Computed values

With a collision-limit estimate on ωB97M(2)//PBE0-D3(BJ), we obtain for the gas-phase reaction [BaH2]2 → 2 BaH2 (remark: not checked against measurements) a log10 k_∞ (s⁻¹), upper bound, 200 °C of -6.9, a log10 k_∞ (s⁻¹), upper bound, 300 °C of -2.4 and a log10 k_∞ (s⁻¹), upper bound, 400 °C of 0.7.

With a collision-limit estimate on r2SCAN-D4//PBE0-D3(BJ), we obtain for the gas-phase reaction La(nPr)3 → La(nPr)2 + nPr (remark: not checked against measurements) a log10 k_∞ (s⁻¹), upper bound, 200 °C of -6.7, a log10 k_∞ (s⁻¹), upper bound, 300 °C of -1.9 and a log10 k_∞ (s⁻¹), upper bound, 400 °C of 1.6.

Calculations on the gas-phase reaction SnMe2(OMe)2 → SnMe(OMe)2 + Me with a collision-limit estimate on PBE0-D3(BJ) (remark: not checked against measurements) yield a log10 k_∞ (s⁻¹), upper bound, 200 °C of -11.6, a log10 k_∞ (s⁻¹), upper bound, 300 °C of -6.3 and a log10 k_∞ (s⁻¹), upper bound, 400 °C of -2.6.

With a collision-limit estimate on ωB97M-V//PBE0-D3(BJ), we obtain for the gas-phase reaction ZnCl(OiPr) → ZnCl + OiPr (remark: not checked against measurements; unsure, as CCSD(T) disagrees) a log10 k_∞ (s⁻¹), upper bound, 200 °C of -20.0, a log10 k_∞ (s⁻¹), upper bound, 300 °C of -13.2 and a log10 k_∞ (s⁻¹), upper bound, 400 °C of -8.5.

Calculations on the gas-phase reaction GeF4(OMe2) → GeF4 + Me2O with a collision-limit estimate on CCSD(T)//PBE0-D3(BJ) (remark: not checked against measurements) yield a log10 k_∞ (s⁻¹), upper bound, 200 °C of 12.7.

Calculations on the gas-phase reaction GaH2(NH2) → GaH2 + NH2 with a collision-limit estimate on ωB97M(2)//PBE0-D3(BJ) (remark: not checked against measurements) yield a log10 k_∞ (s⁻¹), upper bound, 200 °C of -26.0, a log10 k_∞ (s⁻¹), upper bound, 300 °C of -18.3 and a log10 k_∞ (s⁻¹), upper bound, 400 °C of -13.0.

Calculations on the gas-phase reaction NFCl2 → NFCl + Cl with a collision-limit estimate on ωB97M-V//PBE0-D3(BJ) (remark: not checked against measurements) yield a log10 k_∞ (s⁻¹), upper bound, 200 °C of 0.4, a log10 k_∞ (s⁻¹), upper bound, 300 °C of 3.3 and a log10 k_∞ (s⁻¹), upper bound, 400 °C of 5.3.

With a collision-limit estimate on ωB97M-V//PBE0-D3(BJ), we obtain for the gas-phase reaction [Cu(OiPr)]2 → 2 Cu(OiPr) (remark: not checked against measurements; unsure, as CCSD(T) disagrees) a log10 k_∞ (s⁻¹), upper bound, 200 °C of -4.7, a log10 k_∞ (s⁻¹), upper bound, 300 °C of -0.5 and a log10 k_∞ (s⁻¹), upper bound, 400 °C of 2.4.

Calculations on the gas-phase reaction V(OSiMe3)4 → V(OSiMe3)3 + OSiMe3 with a collision-limit estimate on ωB97M-V//PBE0-D3(BJ) (remark: not checked against measurements) yield a log10 k_∞ (s⁻¹), upper bound, 200 °C of -22.0, a log10 k_∞ (s⁻¹), upper bound, 300 °C of -14.3 and a log10 k_∞ (s⁻¹), upper bound, 400 °C of -9.0.

With a collision-limit estimate on r2SCAN-D4//PBE0-D3(BJ), we obtain for the gas-phase reaction SnCl3(NH2) → SnCl3 + NH2 (remark: not checked against measurements) a log10 k_∞ (s⁻¹), upper bound, 200 °C of -12.4, a log10 k_∞ (s⁻¹), upper bound, 300 °C of -7.1 and a log10 k_∞ (s⁻¹), upper bound, 400 °C of -3.4.

With a collision-limit estimate on PBE0-D3(BJ), we obtain for the gas-phase reaction WF5(NMe2) → WF5 + NMe2 (remark: not checked against measurements) a log10 k_∞ (s⁻¹), upper bound, 200 °C of -11.9, a log10 k_∞ (s⁻¹), upper bound, 300 °C of -6.3 and a log10 k_∞ (s⁻¹), upper bound, 400 °C of -2.4.

With a collision-limit estimate on ωB97M(2)//PBE0-D3(BJ), we obtain for the gas-phase reaction GeCl2(OH)2 → GeCl2(OH) + OH (remark: not checked against measurements) a log10 k_∞ (s⁻¹), upper bound, 200 °C of -28.3, a log10 k_∞ (s⁻¹), upper bound, 300 °C of -20.2 and a log10 k_∞ (s⁻¹), upper bound, 400 °C of -14.5.

With a collision-limit estimate on PBE0-D3(BJ), we obtain for the gas-phase reaction SiMe3(CF3) → SiMe2(CF3) + Me (remark: not checked against measurements) a log10 k_∞ (s⁻¹), upper bound, 200 °C of -22.7, a log10 k_∞ (s⁻¹), upper bound, 300 °C of -15.4 and a log10 k_∞ (s⁻¹), upper bound, 400 °C of -10.3.

Calculations on the gas-phase reaction ScCl2(NiPr2) → ScCl2 + NiPr2 with a collision-limit estimate on PBE0-D3(BJ) (remark: not checked against measurements) yield a log10 k_∞ (s⁻¹), upper bound, 200 °C of -21.7, a log10 k_∞ (s⁻¹), upper bound, 300 °C of -14.5 and a log10 k_∞ (s⁻¹), upper bound, 400 °C of -9.4.

With a collision-limit estimate on PBE0-D3(BJ), we obtain for the gas-phase reaction Zn(tBu)2 → Zn(tBu) + tBu (remark: not checked against measurements) a log10 k_∞ (s⁻¹), upper bound, 200 °C of -3.1, a log10 k_∞ (s⁻¹), upper bound, 300 °C of 1.0 and a log10 k_∞ (s⁻¹), upper bound, 400 °C of 3.8.

Calculations on the gas-phase reaction TiH(OMe)3 → Ti(OMe)3 + H with a collision-limit estimate on CCSD(T)//PBE0-D3(BJ) (remark: not checked against measurements) yield a log10 k_∞ (s⁻¹), upper bound, 200 °C of -9.9, a log10 k_∞ (s⁻¹), upper bound, 300 °C of -4.9 and a log10 k_∞ (s⁻¹), upper bound, 400 °C of -1.4.